Calculated properties

Compound  Symmetry  Case  Functional  Remark  ΔV/V_0 [%]
Mn3Fe3SnGe  No. 187  under 5 GPa pressure  GGA-PBEsol  -  -2.582
CuSbC2O6  No. 148  under 1.5 GPa pressure  GGA-PBEsol  -  -1.611
MnGeO3  R3c  at 7.5 GPa  r2SCAN meta-GGA  not the ground state  -3.404
GaB5N3P3  No. 187  under 1 GPa pressure  rev-vdW-DF2  -  -3.236
MgIr6Ga6  P6/mmm  at 16 GPa  GGA-PBEsol  -  -6.708
LiCa2LaTi4O12  No. 139  under 16 GPa pressure  DFT-LDA  -  -6.540
Pb2SnSe3  I4/mmm  at 2 GPa  GGA-PBEsol  -  -3.337
IrCuAl6  P-6m2  at 2.5 GPa  r2SCAN meta-GGA  -  -1.836
Co2PF  R-3m  at 6 GPa  GGA-PBEsol  -  -3.128
Y2ScInN4  No. 160  under 16 GPa pressure  GGA-PBEsol  -  -7.251
Sc2LaAlO6  No. 146  under 9 GPa pressure  GGA-PBE  -  -5.125
GeSiO4  No. 186  under 20 GPa pressure  GGA-PBEsol  -  -10.87
Ta3Co8Al  No. 160  under 15 GPa pressure  GGA-PBE  -  -5.626
ScNiO3  No. 99  under 4.5 GPa pressure  GGA-PBEsol  -  -3.147
InGa2B3N6  No. 156  under 4.5 GPa pressure  GGA-PBE  -  -2.125
CaPbSn2O6  P4/mmm  at 5 GPa  GGA-PBEsol  -  -2.826
GeSb2Se4  No. 119  under 2 GPa pressure  GGA-PBEsol  -  -3.180
scandium tantalate (ScTaO4)  No. 115  under 5 GPa pressure  GGA-PBEsol  -  -2.417
NaNbO2S  P4/mmm  at 20 GPa  GGA-PBEsol  -  -10.66
GeBi3InTe7  No. 156  under 2 GPa pressure  rVV10  -  -4.809
Na2Bi2SO3  No. 44  under 4 GPa pressure  GGA-PBE  -  -8.230
TiTaNb2N4  No. 123  under 6 GPa pressure  GGA-PBEsol  -  -1.732
Ca4CI4  No. 139  under 1.5 GPa pressure  r2SCAN meta-GGA  -  -3.718
La2AlGaO6  R-3  at 15 GPa  GGA-PBE  -  -7.180
NaBiSn2O6  No. 99  under 3 GPa pressure  r2SCAN meta-GGA  -  -1.998
PbZnSe2  P-6m2  at 1 GPa  rev-vdW-DF2  -  -4.305
GeSnSTe  No. 123  under 8 GPa pressure  r2SCAN meta-GGA  -  -11.12
Chevrel-phase NaMo6Se8  -  under 4 GPa pressure  GGA-PBEsol  -  -6.023
KLaSn2O6  No. 123  under 5 GPa pressure  r2SCAN meta-GGA  -  -2.747
K5AgTe3  No. 189  under 2 GPa pressure  GGA-PBEsol  -  -14.12
HgZnSTe  No. 156  under 3 GPa pressure  GGA-PBEsol  -  -5.277
hexagonal cadmium telluride  -  under 1 GPa pressure  GGA-PBE  -  -2.619